* ordered GaP0.25As0.75 in P-4m2, neutral phosphorus vacancy, 32-atom host supercell: DFT (LDA) (remark: doubtful) net spin magnetisation per cell 0.268 μB, largest on-site spin moment 0.058 μB
* NiCoZr2Sb2(110) surface in I-42d, 6.4 Å thick film: hybrid DFT (HSE06) near-Fermi-level density of states (DOS, window half-width ≈ 0.2 eV) 0.335 states/eV per atom